First-principles data

Compound  Symmetry  System  Method  Remark  Result
hydroxylated (-111) face of monoclinic-phase HfO<sub>2</sub> bearing 2.3 terminal and 2.3 bridging OH groups per square nanometer  -  surface O atom (bonded to 2 Hf, and to Zn of the adsorbate; 0.7 Å below the adsorbate-free surface's top heavy atom) beside the adsorbed product of the step O-H* + ZnEt2 → O-ZnEt* + C2H6, adsorbed at an areal density of 0.76/nm²  HSE06 ΔSCF on r2SCAN+rVV10 geometries  its lab check passed, but had no case like this; the product may have lower forms  core-level O 1s binding energy (from the vacuum level of the adsorbate-free surface, calibrated to one measured line) 535.12 eV; core-level O 1s binding-energy shift (relative to the substrate's own line) -0.07 eV
TiSi2  Fddd  interstitial B, with a the shortest axis and c the longest  DFT-r2SCAN  -  relaxation volume (192-site supercell) 4.9 Å³; distance from the defect atom to the nearest Si atom 2.00 Å; Bader charge of the B defect atom -2.35 e
hydrogen-passivated (2×1) reconstruction of the silicon (001) surface, outside the reaction site  -  reaction SiH2Cl* + H* → SiH2* + HCl(g) (elimination from an adsorbed fragment; the group's Cl leaves with the other site's H, and its Si atom bonds to that site) at neighbouring atoms of two dimers in one row (Si-SiH2Cl and Si-H), cell cross-section 2.36 nm² parallel to the surface  r2SCAN+rVV10  -  Cl-H distance at the transition state (a bond that the reaction forms) 1.89 Å; Si-Si distance at the transition state (a bond that the reaction forms) 2.80 Å; Si-Cl distance at the transition state (a bond that the reaction breaks) 2.77 Å; Si-H distance at the transition state (a bond that the reaction breaks) 1.71 Å; lower bound on the transition state's imaginary frequency 475 cm-1
clean (110) facet of Mo  -  full inhibitor layer of benzenethiol (bound by PhSH → C6H5* + S* + ½ H2), inhibitor coverage 2.0 nm⁻² (molecules), 1.54 nm² cell  r2SCAN+rVV10  the first product reacted further; this form may be reached only by further steps  diameter of the widest opening once the most weakly held molecule is removed 4.9 Å; fraction of the surface covered by the molecules' van der Waals spheres 0.83; diameter of the widest opening 2.2 Å; mean height of the molecules' top atoms above the surface 2.9 Å